First-principles data

At the WC level, MgCdTe2 (space group P3m1) (+1.5% biaxial strain in the (0001) plane) shows an electron effective mass of 0.11 electron masses.
At the DFT-PBEsol level, cubic SrNbO3 shows a density of states within about 0.2 eV of the Fermi level of 0.245 states/eV per atom.